First-principles data

Within DFT (PBE), InGa2Al2As5 (space group Cm) is found to have an E_f of -0.37 eV atom⁻¹.
Within MS2, TlSe-type TlInTe₂ is found to have an E_f of -0.34 eV atom⁻¹.
Within PET-OMAD-S (machine-learned potential), monoclinic CuGaBr₄ (space group C2/m, #12) (remark: doubtful: it includes the strain energy of another functional's geometry) is found to have an E_f of -0.65 eV atom⁻¹.
Within DFT (PBE), orthorhombic ordered Zr₀.₅Ti₀.₅Si (space group Pmn2₁, #31) is found to have an E_f of -0.84 eV atom⁻¹.
Within r2SCAN+D3(BJ), monoclinic Sb₃GaSe₂S₂Te₂ (space group Cm, #8) is found to have an E_f of -0.27 eV atom⁻¹.
Within PET-OMat-S (machine-learned potential), tetragonal ordered InP₀.₈Sb₀.₂ (space group I-4m2, #119) is found to have an E_f of -0.18 eV atom⁻¹.
Within DFT (r2SCAN), Th3Co3Sn2Pb (space group Amm2) is found to have an E_f of -0.38 eV atom⁻¹.
Within PET-OMat-S (machine-learned potential), hexagonal TaGaP (space group P-62m, #189) is found to have an E_f of -0.22 eV atom⁻¹.